Calculated properties

When GaAl2N3 (space group P3m1) (-2% biaxial strain in the (0001) plane) is calculated with r2SCAN, the ε_zz (z normal to the (0001) plane) is 0.766 %.
When tetragonal La2AsS (space group #123) is calculated with PBEsol, the elastic-constant Debye temperature T_D is 303.4 K.
When tetragonal SnZnAu2S4 (space group #121) is calculated with vdW-DF3-opt2, the computed band gap is 0.00 eV.
We ran LDA on orthorhombic Ge4SeTe3 (space group #65) (remark: without LO-TO splitting) and found that its ω_max(Γ) is 183 1/cm.
When rhombohedral Lu2MgGeO6 (space group #146) is calculated with PBEsol, the computed min. direct gap is 4.171 eV.
When orthorhombic W3RuO8 (space group #71) is calculated with HISS, the V/N is 10.9 Å^3/atom.
We ran r2SCAN on tetragonal CuIr3 (space group #123) and found that its resistivity ρ at 300 K is 6.2 micro-ohm cm.
When tetragonal Zn2La2PSbO2 (space group #99) (+1.5% uniaxial deformation along [100]) is calculated with PET-OMAD-S (machine-learned potential), the minimum optical phonon frequency ω_min at the Γ point (imaginary modes negative) is 46.73 1/cm.
When monoclinic Ga2In3P4Sb (space group #8) is calculated with r2SCAN, the computed band gap is 0.83 eV.
We ran PBEsol on monoclinic W2V (space group #12) and found that its V/N is 14.7 Å^3/atom.
When tetragonal NaKSe (space group #129) is calculated with HSE06, the computed min. direct gap is 3.022 eV.
We ran PET-OMAD-S (machine-learned potential) on tetragonal B2CTe (space group #122) and found that its arithmetic mean of the Voigt and Reuss shear moduli is 138.5 GPa, its aggregate Young's modulus Y (VRH) is 329.4 GPa, its elastic stiffness coefficient c11 is 339.0 GPa, its elastic stiffness coefficient c12 is 66.14 GPa, its elastic stiffness coefficient c13 is 114.1 GPa and its elastic stiffness coefficient c33 is 326.0 GPa.
We ran PBEsol on Pb6ZnTe7 (space group I4/mmm) (remark: without LO-TO splitting) and found that its ω_max(Γ) is 150 1/cm.
We ran mBEEF on orthorhombic BiYOS2 (space group #46) and found that its V/N is 20.8 Å^3/atom.
We ran r2SCAN on tetragonal AlGa2BP4 (space group #121) and found that its length of lattice vector a is 5.255 Å, its c lattice constant is 10.35 Å, its mass density is 3.500 g/cm³ and its mean nearest-neighbor separation is 2.146 Å.
When tetragonal V2Ti (space group #139) is calculated with r2SCAN (remark: doubtful), the phonon-limited basal-plane resistivity at 300 K is 48.00 micro-ohm cm, the phonon-induced electrical resistivity in the c direction at 300 K is 76.78 micro-ohm cm, the dimensionless electron–phonon coupling λ_el-ph is 1.297 and the electronic mean free path at T = 300 K is 1.376 nm.
Experimentally, unstrained SiO2 (amorphous, fused silica) has a band gap of 9.0 eV (298 K). When orthorhombic tridymite (SiO2) (space group #20) (-0.5% isotropic strain within the (001) plane) is calculated with DD-RSH-CAM, the computed band gap is 11.00 eV.
When CrB-type YSi (space group #63) (-4.5% uniaxial deformation along [010]) is calculated with CHGNet 0.3.0 (machine-learned potential) (remark: without LO-TO splitting), the ω_max(Γ) is 283 1/cm.
When TiRhAl4 (space group Cmmm) is calculated with SevenNet-l3i5 (machine-learned potential), the E_form is -0.44 eV atom⁻¹.
When hexagonal Al3Co2Sr (space group #191) is calculated with MS-B86bl (remark: doubtful), the density of electronic states g(E) within roughly 0.2 eV on either side of the Fermi level is 0.660 states/eV per atom.
We ran SevenNet-0+D3(BJ) (machine-learned potential) on monoclinic CdCu2SiSe2Te2 (space group #5) and found that its V/N is 24.5 Å^3/atom.
When hexagonal CdRbP (space group #194) is calculated with PET-OMAD-S (machine-learned potential), the arithmetic mean of the Voigt and Reuss shear moduli is 20.17 GPa, the aggregate Young's modulus Y (VRH) is 49.61 GPa, the elastic stiffness coefficient c11 is 87.12 GPa, the elastic stiffness coefficient c12 is 31.75 GPa, the elastic stiffness coefficient c13 is 8.75 GPa and the elastic stiffness coefficient c33 is 36.81 GPa.
We ran Stillinger-Weber (force field) on Cd3Hg3Se5Te (space group P3m1) and found that its arithmetic mean of the Voigt and Reuss shear moduli is 22.39 GPa, its aggregate Young's modulus Y (VRH) is 58.41 GPa, its elastic stiffness coefficient c11 is 79.71 GPa, its elastic stiffness coefficient c12 is 34.78 GPa, its elastic stiffness coefficient c13 is 32.92 GPa and its elastic stiffness coefficient c33 is 87.40 GPa.
In the lab, unstrained BN (zincblende, F-43m) shows a band gap of 6.4 eV (300 K). When cubic BN (space group #216) (+3.6% uniaxial deformation along [001]) is calculated with non-SCC DFTB (tight binding), the computed band gap is 8.42 eV.